At the B2GP-PLYP-D3(BJ)//ωB97X-D3(BJ) level, the gas-phase ion-pair formation e⁻ + NbO(OMe)2 → Nb(OMe)2⁺ + O⁻ + e⁻ (remark: not checked against measurements) shows a thermochemical threshold at 0 K of 12.64 eV.
At the r2SCAN+rVV10 level, a rearranged form of amorphous Si3N4 with NH2 and NH, after replacing 1.7 NH2 per nm² by Cl (1.16 nm² cell) (remark: from a provisional projection; one patch of a glass that a learned potential made) shows an average Si-N back-bond ICOHP before surface modification (bonds that stay intact, surface Si that receives 1 added Cl) of -7.89 eV and a mean ICOHP per intact Si–N back bond in the modified surface, surface Si carrying 1 added Cl of -8.03 eV.
According to PBEsol, the band of the antisymmetric C-H stretch of CH3 bonded to Si (2 modes per cell) at the reacting site after the step SiH3CH3(g) → SiH2CH3* + H* (at the two atoms of one dimer (bare Si and bare Si)) on Si(001)-2×1 surface without adsorbates (2.4 nm² cell) (remark: the product may have lower forms) has a mean length of the bonds involved in the stretch of 1.103 angstrom.
At the ωB97M-V/SMD//B3LYP-D4 level, the aqueous cleavage of the Si-F bond of Si(OH)3-F by water (helped by NH4⁺) (3 further explicit waters, etchant at 1 mol/L, associative path) (remark: this method missed its lab check) shows a Gibbs free energy of the reactant complex relative to the separated reactants at 25 °C of 14.1 kJ/mol, a relative Gibbs energy of TS1 (Si-O formation, 25 °C, separated reactants taken as zero) of 41.0 kJ/mol, a Gibbs free energy of the first intermediate (adduct) relative to the separated reactants at 25 °C of 37.2 kJ/mol, a ΔG of the second intermediate vs. separated reactants (adduct, 25 °C) of 49.3 kJ/mol, a Gibbs free energy of the third transition state (Si–F cleavage with 2 H transfers) relative to the separated reactants at 25 °C of 75.3 kJ/mol and a Gibbs energy ΔG of the post-reactive complex relative to the reactants at infinite separation (25 °C) of 38.0 kJ/mol.
According to r2SCAN+rVV10//rev-vdW-DF2, AlF3 surface species on an Al3Ti(110) slab with aluminum termination (remark: the same calculation in rev-vdW-DF2 missed its lab check on binding energies) has an adsorption Gibbs free energy ΔG_ads(T, p) at T = 200 °C and p = 10 Pa, harmonic approximation of -1.15 eV, an adsorption Gibbs free energy ΔG_ads(T, p) at T = 300 °C and p = 10 Pa, harmonic approximation of -0.90 eV and an adsorption Gibbs free energy ΔG_ads(T, p) at T = 400 °C and p = 10 Pa, harmonic approximation of -0.65 eV.
At the r2SCAN+rVV10//rev-vdW-DF2 level, Al(CH3)3* on γ-TiAl(110) with Al termination (remark: the same calculation in rev-vdW-DF2 missed its lab check; some starts fell apart, so it may be short-lived; the slab's lower magnetic state isn't used) shows an adsorption energy ΔE_ads (exothermic negative) of -1.20 eV and a formation energy w.r.t. Al(s) + CH4(g) + H2(g) of 0.98 eV.
At the r2SCAN+rVV10 level, initially unpassivated ruthenium (0001) surface with sulfur adsorbed to an areal density of 11.9 atoms/nm² (0.76 nm² cell) (remark: a rebuilt layer, which a real surface needn't reach) shows a N_broken (back bonds, per cell) of 9.
At the harmonic transition-state theory on rev-vdW-DF2 level, H transfer from adsorbed cyclo[CH2CH2CH2CH2CH2] to the Si-terminated RhSi(011) surface (MnP type, indexed with b < a < c) to form adsorbed cyclo[CH2CH2CH2CH2CH] (remark: this method missed its lab check on barriers) shows a log10(kf/s⁻¹) at 200 °C of 2.3, a log10(kf/s⁻¹) at 300 °C of 4.0, a log10(kf/s⁻¹) at 400 °C of 5.3, a log10 kb (s⁻¹ per site, unit coverages) at 300 °C of 1.5 and a log₁₀ of the surface reaction probability per collision from the gas phase at 300 °C of -7.8.